First-principles data

- CH$_2$CCH$_2$/Mo(111): detailed balance with unit sticking on rev-vdW-DF2 (remark: this method missed its lab check on binding energies) log10 of the desorption rate constant in s⁻¹ (200 °C) -10.4, log10 of the desorption rate constant in s⁻¹ (300 °C) -5.6, log10 of the desorption rate constant in s⁻¹ (400 °C) -2.2
- MoF5 adsorbed on Si-terminated hexagonal MoSi2(10-11): detailed balance with unit sticking on optB88-vdW//rev-vdW-DF2 (remark: the same calculation in rev-vdW-DF2 missed its lab check on binding energies; the surface itself rearranges) log10 of the desorption rate constant in s⁻¹ (200 °C) -6.5, log10 of the desorption rate constant in s⁻¹ (300 °C) -2.1, log10 of the desorption rate constant in s⁻¹ (400 °C) 1.0